DFT-r2SCAN predicts that Cs2Np2O7 (C2/m) has a NN Np–O separation of 1.83 Å and a NN Cs–O separation of 2.94 Å.
DFT-HSE06 gives AuInS2 (P63/mmc) a theoretical min. direct gap of 2.06 eV, a theoretical E_gap with SO coupling of 1.81 eV and a theoretical direct band gap with SOC of 1.96 eV.
DFT-r2SCAN gives Re4Ge7 (P-4c2) a mean Bader basin volume V_Bader of Re of 16.9 Å3 and a mean Bader basin volume V_Bader of Ge of 14.3 Å3.
DFT-r2SCAN predicts that LiCu2Si (Fm-3m) has a NN Cu–Si separation of 2.47 Å and a NN Li–Cu separation of 2.47 Å.
r²SCAN+rVV10 gives Ag8BiTe6 (R-3) a product of resistivity and electron mean free path along the least favourable axis of 102 ×10⁻¹⁶ Ω m².
r²SCAN+U predicts that BaCa2CuF8 (P-1) has a net magnetization of 0.00 μ_B/atom.
r²SCAN+U predicts that La2CuRhO6 (P21/m) has a mean atoms-in-molecules (AIM) charge on La of 2.16 e, a mean atoms-in-molecules (AIM) charge on Cu of 1.17 e, a mean atoms-in-molecules (AIM) charge on Rh of 1.57 e and a mean atoms-in-molecules (AIM) charge on O of -1.18 e.
DFT-r2SCAN gives NiRhPt2 (I4/mmm) a ratio of absorption cross-section to particle volume for a small sphere suspended in water at wavelengths of 400 to 700 nm of 10 μm²/μm³ and a ratio of absorption cross-section to particle volume for a small sphere suspended in water at wavelengths of 700 to 1350 nm of 2.3 μm²/μm³.